Calculated properties

HSE06 predicts that Hg substituting for Zn (site 3 of 4) in Zn8S7Se (space group P-4m2) (6.25% Hg) has a computed largest eigenvalue gap in the neighborhood of the Fermi level of 2.677 eV and a computed E$_{LUMO}$ − E$_{HOMO}$ of 2.677 eV.

HSE06 gives CoSrAsO$_{6}$ (space group P312) a computed largest eigenvalue gap in the neighborhood of the Fermi level of 1.967 eV, a computed E$_{LUMO}$ − E$_{HOMO}$ of 1.967 eV and a maximum local spin moment of 1.653 μ_B.